First-principles data

[PBEsol] Al2CoCu [P4/mmm], +0.8% uniaxial strain along [110]: cell volume per atom = 12.1 Å3/atom
[LDA] ZrTeSe [P3m1, No. 156]: cell volume per atom = 25.7 Å3/atom